Simulation summary

| Formula | Symmetry | System | Theory | Remark | Result |
|---|---|---|---|---|---|
| bare Co(0001) surface | - | ordered monolayer of the thiol C11H22S (R-SH → RS* + ½ H2, R = undec-10-enyl), grafting density 5.44 molecules/nm², 2 per simulation cell | BEEF-vdW on rev-vdW-DF2 geometries | this kind of calculation missed its lab check; such changes were mostly too negative | coating-induced work function change -1.17 eV |
| Si(OH)3-OH(aq) hydrolysis via Si–O scission | - | 1 extra explicit H2O, pure water, associative mechanism | ωB97M-V/SMD//B3LYP-D4 | this method missed its lab check | overall free-energy barrier ΔG‡ (25 °C, largest climb from the reactants or any earlier minimum) 106.5 kJ/mol; log₁₀(k_TST/s⁻¹) per bond (pure H₂O, 25 °C) -5.9 |
| HfO2(-111) (monoclinic, hydroxylated, 2.3 terminal OH nm⁻² + 2.3 bridging OH nm⁻²) | - | adsorbed product of the step O-H* + Ta(NMe2)5 → O-Ta(NMe2)4* + HNMe2, coverage 0.76 × 10¹⁴ cm⁻² | r²SCAN on r²SCAN+rVV10 geometries | the product may have lower forms | vacuum-level shift upon adsorption (vs. the adsorbate-free surface) -0.84 eV |
| alpha-Al2O3 | R-3c | F on O's site next to Ge on Al's site, charge +1, spin 1/2, about C1 symmetry, nucleus: O with 3 Al at 1.86 to 1.96 Å and 1 Ge at 1.91 Å, 1.91 Å from the atom with the most spin | HSE06 | this charge is never the stable one | ¹⁷O principal hyperfine coupling constant (smallest in magnitude) -85.4 MHz; ¹⁷O principal hyperfine coupling constant (middle by magnitude) -85.6 MHz; largest-magnitude principal value of the ¹⁷O hyperfine tensor -145 MHz; core correction A1c to the ¹⁷O Fermi-contact hyperfine coupling 14.9 MHz |
| alpha-quartz SiO2 | P3221 | P on Si's site next to Sn on Si's site, net spin 0 μB at charge +1 and 1 μB at charge 0 | r²SCAN | - | mass-weighted displacement ΔQ between charge states +1 and 0 6.54 amu^½ Å; largest atomic displacement between the +1 and 0 charge states 0.75 Å |
| interstitial O near the a-SiO2/a-InGaZnO4 interface in structure model 2 | - | at a depth of 4.0 Å in amorphous InGaZnO4 from interface 2, first shell of 2 In + 1 Zn for defect charge +1 and 2 In + 1 Zn for -2 | HSE06 | one site in one model; the defect moves or rebonds away from this site; its depth differs with its charge; this method missed its lab check | one third of the trace of the 17O hyperfine tensor A, atom with the most spin, charge state -1 -80.8 MHz |
| amorphous In-Ga mixed oxide with a molar In-to-Ga ratio of 1:5 | - | O atom (bonded to 3 Ga; to 2 Ga without the defect; 3.98 Å from the defect) at an O vacancy holding two H (charge +2; as one H on metal and a hydroxyl; the missing O was bonded to 1 In and 2 Ga; nearest metals Ga at 1.8 Å, Ga at 1.9 Å, In at 2.5 Å, Ga at 3.2 Å and Ga at 3.6 Å) | HSE06 on r²SCAN geometries | such values missed their lab check; a learned potential made the glass | ¹⁷O quadrupolar coupling constant C_Q 5.85 MHz |
| clean monoclinic ZrO2(-111) surface | - | surface Zr atom (bonded to 5 O, and to O of the adsorbate; 1.1 Å below the adsorbate-free surface's top heavy atom) beside intact adsorbed CF3COOH, coverage 0.75 × 10¹⁴ cm⁻² | r²SCAN on r²SCAN+rVV10 geometries | at best metastable, as a reacted form is lower; a bond of the surface opens | initial-state Bader charge of Zr (no core hole) 2.64 e; final-state Bader charge of Zr, including the core-hole charge 2.69 e |
| the gas-phase silylation VOCl3 + SiH2Cl2 → VO(SiHCl2)Cl2 + HCl | - | - | ωB97X-D3(BJ) | - | H–Cl internuclear separation for the new bond in the second-listed product 1.28 Å; H–Cl Mayer bond order in the second product (new bond) 0.99 |
| gaseous sulfur dioxide (SO2) | - | O atom (bonded to S; one of 2 alike), isolated molecule | all-electron r²SCAN ΔSCF on r²SCAN+rVV10 geometries | - | O 1s binding energy shift relative to O bonded to 2 H in gas-phase H2O -0.11 eV |
| NH2/NH-terminated a-Si3N4 (4.3 NH2 nm⁻², 4.3 NH nm⁻²) | - | etch step (*N)2(*NH)SiF + H2O(g) → (*N)2SiF(OH)···*NH2 (H2O adding across the Si-N back bond (to *NH)), reacting Si with initial Si–F 1.61 Å and Si–N 1.70, 1.78 and 1.82 Å, 1.16 nm² supercell | RPBE//r²SCAN+rVV10 | r2SCAN+rVV10 missed its lab check on barriers; its edge-sharing tetrahedra may be unusually reactive; one patch of a glass that a learned potential made; one site of one small amorphous model; the surface is metastable, as it has a lower form | activation barrier relative to the adsorbed reactants 2.28 eV; transition-state energy minus the sum of the isolated reactant energies 2.06 eV |
| one adsorbed Mn atom on an Pt(111) substrate | - | - | r²SCAN+rVV10 | - | shortest distance to an Pt atom at the most stable adsorption site 2.51 Å; height above the topmost atom of the clean surface at the most stable adsorption site 1.92 Å; Bader charge q in the most favorable site 0.94 e; adatom local spin magnetic moment, magnitude, by Hirshfeld analysis at the energetically most favorable site 4.59 Bohr magnetons |
| amorphous mixed oxide of indium, gallium and zinc in the atomic proportions 2:1:1 | - | O atom (bonded to 2 In, 1 Ga and 1 Zn; 3.73 Å from the defect) at an O vacancy (charge +2; the missing O was bonded to 1 In, 2 Ga and 1 Zn; nearest metals In at 1.9 Å, Ga at 2.2 Å, Zn at 2.2 Å, Ga at 2.3 Å and Zn at 2.9 Å) | LAK on r²SCAN geometries | such values missed their lab check; a learned potential made the glass | ¹⁷O quadrupolar coupling constant C_Q 1.97 MHz |
| amorphous In-Ga oxide (In:Ga = 2:1) | - | O atom (bonded to 2 In and 2 Ga; to 1 In and 2 Ga without the defect; 2.58 Å from the defect) at an O vacancy with one H 2.6 Å away (charge -1; as H on metal; the missing O was bonded to 3 In and 1 Ga; the metals nearest to the vacant site are In at 1.7 Å, Ga at 2.2 Å, In at 2.2 Å, Ga at 2.5 Å and Ga at 3.5 Å) | r²SCAN | not checked against measurements; a learned potential made the glass; metals trap two of the electrons, and in HSE06 such forms are almost never as stable as charge +1; without the cell's charged background, about 0.2 eV higher per unit of positive charge; with the core hole its sign may differ | O 1s binding energy shift in the initial-state approximation, relative to the O mean in the pristine film 0.59 eV; O 1s BE shift (initial state only, same atom, defective minus pristine) 0.43 eV |
| elementary step BH3* → BH2* + H* on B-covered Ir(111) with 21.3 preadsorbed B atoms per nm² | - | 1.03 nm² of surface per periodic cell | r²SCAN+rVV10//rev-vdW-DF2 | not checked against measurements; the surface itself rearranges; the layer rearranges into a higher form than its reference, and a lower one may exist; the search may have missed a lower arrangement of the layer | ΔE of reaction with adsorbates at infinite separation -0.83 eV |
| polar orthorhombic HfO2 (space group 29) with a cation-site Ti fraction of 12.5% | - | (111) epitaxial film, biaxial strain of 0%, alloy modelled by one Hf28Ti4O64 SQS, spatially uniform switching via a tetragonal structure | LDA | the same calculation in r2SCAN+rVV10 missed its lab check; the tetragonal structure is distorted; real films switch at far lower fields | Ec (intrinsic, max. path slope, forward) 12.7 MV/cm; backward-switching intrinsic Ec, from the steepest gradient of the energy–polarization path 17.8 MV/cm |